Calculated properties

Formula	Space group	Case	Theory	Remark	Formation energy with the Fermi level at midgap [eV]	Most stable charge state with the Fermi level at midgap [e]
HfZrO4	P21	Al on Zr's site, an ordered alloy, with the pure elements as reservoirs	r2SCAN with HSE06 band edges	not checked against measurements	3.37	-1
polar orthorhombic zirconia	-	Gd(Zr), chemical potentials referenced to the elemental phases	r2SCAN with HSE06 band edges	the guest's 4f shell is frozen; not checked against measurements	0.98	-1